DFT results

At the r2SCAN+rVV10 level, ZnGaPS (space group R3m) shows a net magnetic moment μ of 0.0 μ_B/atom.
At the r2SCAN+rVV10 level, InAs shows a net magnetic moment μ of 0.0 μ_B/atom.
At the r²SCAN level, rhombohedral Y$_{2}$N (space group R-3m) shows a net magnetic moment μ of 0.0 μ_B/atom.
At the r²SCAN level, rhombohedral CdMgO$_{2}$ (space group R-3m) shows a net magnetic moment μ of 0.0 μ_B/atom.
At the r²SCAN level, Co (space group Fm-3m) shows a net magnetic moment μ of 1.8 μ_B/atom. When it is measured, the saturation moment per atom is 1.75 μB (fcc, 0 K).
According to r²SCAN, cubic FeNi$_{3}$Se$_{4}$ (space group P-43m) has a net magnetic moment μ of 0.0 μ_B/atom.
At the r²SCAN level, Hf2Te (space group P63/mmc) shows a net magnetic moment μ of 0.0 μ_B/atom.
At the r2SCAN+rVV10 level, hexagonal In$_{2}$SrP$_{2}$ (space group P6$_{3}$/mmc) shows a net magnetic moment μ of 0.0 μ_B/atom.